First-principles data

Crystal, Space group, Theory, Magnetic moment per atom [Bohr magnetons per atom]
orthorhombic Hf3CAs, "Cmcm, #63", DFT-r2SCAN, 0.00